Computed values

AlMe3 adsorbed on fluorinated rutile TiO2(110), with 5.2 terminal F and 5.2 bridging F per nm², coverage 0.87 per nm², reacted: split into AlCH3 (on F and O) and C2H6 (unbound), 2 Al-C bonds opened and 1 C-C bond formed | r2SCAN+rVV10 (remark: not checked against measurements; depends on the slab's thickness; counts from the monomer, though the vapour can be largely dimers; the surface is metastable, as it has a lower form; other products may be lower) | reactive adsorption energy E_ads vs. gas-phase adsorbate (more negative = stronger binding) -4.66 eV
HBr on bare wurtzite-structured ZnO(10-10), coverage 0.75 per nm², reacted: split into Br (on Zn) and H (on O), 1 Br-H bond opened | RPBE-D3//r2SCAN+rVV10 (remark: not checked against measurements; other products may be lower) | reactive adsorption energy E_ads vs. gas-phase adsorbate (more negative = stronger binding) -2.32 eV
SiH₂I₂/Si(100)-p(2×2), clean surface with buckled dimers, coverage 0.85 per nm², reacted: split into SiH2I (on Si) and I (on Si), 1 I-Si bond opened | ωB97M-V//r2SCAN+rVV10 (remark: the same calculation in r2SCAN+rVV10 missed its lab check; other products may be lower) | reactive adsorption energy E_ads vs. gas-phase adsorbate (more negative = stronger binding) -3.18 eV
O₂/Ge(100)-p(2×2), clean surface with buckled dimers, coverage 0.78 per nm², reacted: split into 2 × O (on Ge), 1 O-O bond opened | RPBE-D3//r2SCAN+rVV10 (remark: the same calculation in r2SCAN+rVV10 missed its lab check; other products may be lower) | reactive adsorption energy E_ads vs. gas-phase adsorbate (more negative = stronger binding) -4.29 eV
CF adsorbate on non-crystalline Al₂O₃ with an areal density of 7.2 OH groups per nm², coverage 0.90 per nm², reacted: split into C (on O) and F (on Al), 1 C-F bond opened | r2SCAN+rVV10 (remark: not checked against measurements; one small patch, and a learned potential made the glass; the surface is metastable, as it has a lower form; other products may be lower) | reactive adsorption energy E_ads vs. gas-phase adsorbate (more negative = stronger binding) -2.46 eV
GaMe3 adsorbed on bare β-Si3N4(0001), coverage 0.67 per nm², reacted: split into Ga (on N) and 3 × CH3 (on Si), 3 Ga-C bonds opened | r2SCAN+rVV10 (remark: not checked against measurements; the surface is metastable, as it has a lower form) | reactive adsorption energy E_ads vs. gas-phase adsorbate (more negative = stronger binding) -7.08 eV
Hf(MeCp)2Me(OMe) adsorbed on bare β-Mo2N(001), coverage 0.69 per nm², reacted: split into HfC13H17O (on Mo) and CH3 (on Mo), 1 Hf-C bond opened | r2SCAN+rVV10 (remark: this method missed its lab check; the surface is metastable, as it has a lower form; other products may be lower) | reactive adsorption energy E_ads vs. gas-phase adsorbate (more negative = stronger binding) -2.64 eV
thiophene adsorbed on bare W(110), coverage 0.88 per nm², reacted: split into C4H4 (on W) and S (on W), 2 S-C bonds opened | r2SCAN+rVV10 (remark: this method missed its lab check; other products may be lower) | reactive adsorption energy E_ads vs. gas-phase adsorbate (more negative = stronger binding) -5.90 eV
atomic O adsorbed on hydroxylated rutile SnO2(110), with 4.7 terminal OH and 4.7 bridging OH per nm², coverage 0.78 per nm², reacted: O2H (with OH from the surface, on Sn) | RPBE-D3//r2SCAN+rVV10 (remark: not checked against measurements; depends on the slab's thickness; other products may be lower) | reactive adsorption energy E_ads vs. gas-phase adsorbate (more negative = stronger binding) -1.93 eV
C₂H₄ on clean Ta(110), coverage 0.81 per nm², reacted: split into C2H2 (on Ta) and 2 × H (on Ta), 2 C-H bonds opened | r2SCAN+rVV10 (remark: this method missed its lab check; other products may be lower) | reactive adsorption energy E_ads vs. gas-phase adsorbate (more negative = stronger binding) -4.65 eV
hexafluoroacetylacetone (enol) adsorbed on amorphous InGaZnO4 with 6.9 OH per nm², coverage 0.86 per nm², reacted: split into C5HO2F6 (on Ga) and H (on O), 1 O-H bond opened | ωB97M-V//r2SCAN+rVV10 (remark: not checked against measurements; one small patch, and a learned potential made the glass; the surface is metastable, as it has a lower form; other products may be lower) | reactive adsorption energy E_ads vs. gas-phase adsorbate (more negative = stronger binding) -2.00 eV
bis(N,N'-diisopropylacetamidinato)magnesium adsorbed on α-cristobalite SiO2(101) with 4.9 single silanols per nm², coverage 0.61 per nm², reacted: MgC16H36N4 (with H2 from the surface, on O), 2 Mg-N bonds opened | r2SCAN+rVV10 (remark: this method missed its lab check; other products may be lower) | reactive adsorption energy E_ads vs. gas-phase adsorbate (more negative = stronger binding) -3.60 eV
H₂S adsorbed on the clean TiC(100) surface, coverage 0.82 per nm², reacted: split into SH (on C and Ti) and H (on C), 1 S-H bond opened | vdW-DF2 (remark: the same calculation in r2SCAN+rVV10 missed its lab check; other products may be lower) | reactive adsorption energy E_ads vs. gas-phase adsorbate (more negative = stronger binding) -0.51 eV
Me3In on the clean (10-10) face of GaN, coverage 1.01 per nm², reacted: split into InCH3 (on Ga and N), CH3 (on N) and CH3 (on Ga), 2 In-C bonds opened | HSE06-D3//r2SCAN+rVV10 (remark: not checked against measurements; other products may be lower) | reactive adsorption energy E_ads vs. gas-phase adsorbate (more negative = stronger binding) -3.69 eV
HF on pristine cubic (bixbyite) Y₂O₃(111), coverage 0.52 per nm², reacted: split into F (on Y) and H (on O), 1 F-H bond opened | HSE06-D3//r2SCAN+rVV10 (remark: not checked against measurements) | reactive adsorption energy E_ads vs. gas-phase adsorbate (more negative = stronger binding) -2.92 eV
InMe3 adsorbed on Mo(110), with half a layer of O in threefold hollows (2×1), coverage 0.89 per nm², reacted: split into InCH3 (on Mo) and 2 × CH3 (on Mo), 2 In-C bonds opened | rev-vdW-DF2 (remark: not checked against measurements; other products may be lower) | reactive adsorption energy E_ads vs. gas-phase adsorbate (more negative = stronger binding) -2.01 eV
InMe3 adsorbed on bare bixbyite In2O3(111), coverage 0.56 per nm², reacted: split into InC2H6 (on O) and CH3 (on O), 1 In-C bond opened | r2SCAN+rVV10 (remark: not checked against measurements; electrons probably enter the slab's conduction band, so it's sensitive to the cell and method; other products may be lower) | reactive adsorption energy E_ads vs. gas-phase adsorbate (more negative = stronger binding) -2.16 eV
SiH₃ on a (2×2)-O overlayer at hcp hollows on Ru(0001), θ_O = 1/4 ML, coverage 0.99 per nm², reacted: split into SiH2 (on O and Ru) and H (on Ru), 1 Si-H bond opened | RPBE (remark: not checked against measurements; other products may be lower) | reactive adsorption energy E_ads vs. gas-phase adsorbate (more negative = stronger binding) -3.28 eV
SiCl4 adsorbed on Pt(111), with a quarter layer of O in fcc hollows (2×2), coverage 0.94 per nm², reacted: split into SiCl3 (on O and Pt) and Cl (on Pt), 1 Si-Cl bond opened | rev-vdW-DF2 (remark: not checked against measurements; other products may be lower) | reactive adsorption energy E_ads vs. gas-phase adsorbate (more negative = stronger binding) -1.52 eV
tBuCOOH adsorbed on hydroxylated monoclinic ZrO2(-111), with 4.5 bridging OH per nm², coverage 0.75 per nm², reacted: split into C5H9O2 (on Zr) and H (on O), 1 O-H bond opened | RPBE-D3//r2SCAN+rVV10 (remark: not checked against measurements; other products may be lower) | reactive adsorption energy E_ads vs. gas-phase adsorbate (more negative = stronger binding) -1.27 eV
SiMe3(OEt) adsorbed on bare α-MoO3(010), coverage 0.77 per nm², reacted: split into SiC4H11O (on O) and CH3O (with O from the surface, unbound), 1 Si-C bond opened | HSE06-D3//r2SCAN+rVV10 (remark: not checked against measurements; other products may be lower) | reactive adsorption energy E_ads vs. gas-phase adsorbate (more negative = stronger binding) -1.11 eV
SiCl4 adsorbed on bare Cu(100), coverage 0.99 per nm², reacted: split into SiCl3 (on Cu) and Cl (on Cu), 1 Si-Cl bond opened | vdW-DF2 (remark: the same calculation in r2SCAN+rVV10 missed its lab check; other products may be lower) | reactive adsorption energy E_ads vs. gas-phase adsorbate (more negative = stronger binding) -0.96 eV
clean C54-TiSi₂(001) with adsorbed Cl₂, coverage 0.64 per nm², reacted: split into 2 × Cl (on Ti), 1 Cl-Cl bond opened | optB88-vdW (remark: not checked against measurements; the thin slab distorts; the surface is metastable, as it has a lower form) | reactive adsorption energy E_ads vs. gas-phase adsorbate (more negative = stronger binding) -5.79 eV
XeF₂ on 2×1-reconstructed Si₀.₅Ge₀.₅(100) with both atoms of each dimer capped by one H, coverage 0.82 per nm², reacted: split into Xe (unbound), F (on Si) and F (on Ge), 2 Xe-F bonds opened | RPBE-D3//r2SCAN+rVV10 (remark: not checked against measurements; one random arrangement of the alloy; other products may be lower) | reactive adsorption energy E_ads vs. gas-phase adsorbate (more negative = stronger binding) -5.43 eV